DFT results

amorphous Ga2O3, Ga atom (bonded to 4 O; 2.40 Å from the defect) at an O vacancy holding two H (charge 0; as two H on metals; the missing O was bonded to 3 Ga; nearest metals Ga at 1.7 Å, Ga at 2.1 Å, Ga at 2.9 Å, Ga at 3.2 Å and Ga at 3.5 Å) by DFT (r2SCAN) (remark: not checked against measurements; a learned potential made the glass; with the core hole its sign may differ) => Ga 1s XPS binding energy shift (initial-state approximation) referenced to the mean of all Ga sites in the defect-free film 0.28 eV, Ga 1s BE shift (initial state only, same atom, defective minus pristine) -0.13 eV
amorphous Ga-Zn oxide (Ga:Zn = 2:1), Ga atom (with a share of the trapped electrons; neighbours O at 1.85 and 1.95 Å; nearest metal Zn at 2.43 Å; 3.57 Å from the defect) at interstitial H (charge -1; as a hydroxyl; nearest metals Ga at 2.4 Å, Zn at 2.4 Å, Zn at 2.5 Å, Ga at 3.0 Å and Ga at 3.4 Å) by DFT (r2SCAN) (remark: not checked against measurements; a learned potential made the glass; metals trap two of the electrons; includes a lasting rearrangement of the glass; without the cell's charged background, about 0.2 eV higher per unit of positive charge; with the core hole its sign may differ) => Ga 1s XPS binding energy shift (initial-state approximation) referenced to the mean of all Ga sites in the defect-free film -0.07 eV, Ga 1s BE shift (initial state only, same atom, defective minus pristine) -0.41 eV
amorphous In-Ga-O with In:Ga = 1:5, Ga atom (bonded to 4 O; 3.73 Å from the defect) at an O vacancy (charge +2; the missing O was bonded to 1 In and 2 Ga; nearest metals Ga at 2.1 Å, Ga at 2.4 Å, In at 2.5 Å, Ga at 3.6 Å and Ga at 3.6 Å) by DFT (r2SCAN) (remark: not checked against measurements; a learned potential made the glass; includes a lasting rearrangement of the glass; without the cell's charged background, about 0.2 eV higher per unit of positive charge; with the core hole its sign may differ) => Ga 1s XPS binding energy shift (initial-state approximation) referenced to the mean of all Ga sites in the defect-free film -0.17 eV, Ga 1s BE shift (initial state only, same atom, defective minus pristine) 0.03 eV
amorphous Ga-Zn oxide (Ga:Zn = 1:1), Ga atom (bonded to 4 O; 2.89 Å from the defect) at an O vacancy (charge +2; the missing O was bonded to 2 Ga and 1 Zn; nearest metals Zn at 2.5 Å, Ga at 2.9 Å, Ga at 2.9 Å, Zn at 2.9 Å and Ga at 3.1 Å) by DFT (r2SCAN) (remark: not checked against measurements; a learned potential made the glass; includes a lasting rearrangement of the glass; without the cell's charged background, about 0.2 eV higher per unit of positive charge; with the core hole its sign may differ) => Ga 1s XPS binding energy shift (initial-state approximation) referenced to the mean of all Ga sites in the defect-free film 0.20 eV, Ga 1s BE shift (initial state only, same atom, defective minus pristine) 0.06 eV
amorphous Ga-Zn-O with Ga:Zn = 5:1, Ga atom (neighbours O at 1.82, 1.83 and 1.85 Å; H at 1.58 Å; nearest metal Ga at 3.07 Å; 1.58 Å from the defect) at an O vacancy holding one H (charge +1; as H on metal; the missing O was bonded to 3 Ga; nearest metals Ga at 1.9 Å, Ga at 2.0 Å, Ga at 2.1 Å, Ga at 3.0 Å and Ga at 3.5 Å) by DFT (r2SCAN) (remark: not checked against measurements; a learned potential made the glass; without the cell's charged background, about 0.2 eV higher per unit of positive charge; with the core hole its sign may differ) => Ga 1s XPS binding energy shift (initial-state approximation) referenced to the mean of all Ga sites in the defect-free film -0.35 eV, Ga 1s BE shift (initial state only, same atom, defective minus pristine) 0.09 eV